First-principles data

1. trigonal Li₂NiFe₃F₁₂ in P321: r2SCAN+U atomic volume 10.7 Å³/atom